compound	space group	system	functional	strong-absorption onset (α = 10 μm⁻¹) [eV]	optical reflectivity at a wavelength of 589 nm [%]	refractive index at a wavelength of 589 nm	extinction coefficient k at 589 nm	refractive index at a wavelength of 193 nm	extinction coefficient k at 193 nm	expt.
InNbO4	P2/c	-	DFT-r2SCAN	4.200	15.63	2.308	0.000	1.944	1.287	-
AgSnTlS3	Cmcm, #63	-	DFT (LDA)	1.508	44.50	4.522	1.448	1.367	1.786	-
GeSiO3	Pm-3m, #221	-	TM	3.428	23.36	2.871	0.000	1.856	1.675	-
orthorhombic calcium zirconium trioxide	-	-0.8% uniaxial strain along [010]	DFT-r2SCAN	4.940	12.78	2.113	0.000	2.552	1.259	unstrained CaZrO3 (orthorhombic perovskite, Pnma): refractive index 2.05 (at 589 nm, least principal value)
ZnGa2S2TeSe	P1	-	LAK	3.084	21.96	2.764	0.000	2.347	2.035	-
Bi3GaS3Te3	Pm, #6	+2.4% biaxial strain in the (001) plane, other dimensions held	evGW0@r2SCAN	2.268	39.84	4.407	0.261	0.900	1.834	-
LiNbO3-type ZnGeO3	R3c	-2.4% biaxial strain in the (11-20) plane	MS-B86bl	3.902	13.81	2.183	0.003	2.335	0.625	-
SrMgO4	C2, #5	+1.5% biaxial strain in the (100) plane, other dimensions held	TASK	5.031	6.130	1.658	0.000	1.652	0.121	-
caesium lead iodide (CsPbI3)	Cmcm, #63	-0.8% biaxial strain in the (001) plane	B3LYP	3.682	14.44	2.226	0.000	1.168	1.138	unstrained CsPbI3 (phase not stated): refractive index 2.46 (at 435 nm)
SiNH6F	R3m, #160	-	B3PW91	8.581	4.012	1.501	0.000	1.651	0.000	-
Rb2Ag2ZrSe4	C222, #21	at 2 GPa	DFT-HSE06	3.477	17.02	2.404	0.000	1.872	1.162	-
TiGeO4	I-4, #82	-	DFT-HSE06	6.432	4.751	1.557	0.000	2.274	0.123	-
GeH4	P212121	-	DFT-HSE06	7.637	5.277	1.597	0.000	1.940	0.000	-
Ge2TeS3	C2	-0.5% uniaxial strain along [010]	DFT-HSE06	3.190	19.78	2.602	0.000	2.069	1.795	-
Zn2Cd2S2SeTe	Ama2	-	DFT-PBEsol	2.490	26.20	3.072	0.259	1.964	2.029	-
LaLu2TaO7	Cmcm, #63	+1.5% biaxial strain in the (001) plane, other dimensions held	DFT-r2SCAN	4.715	13.48	2.160	0.000	2.344	0.942	-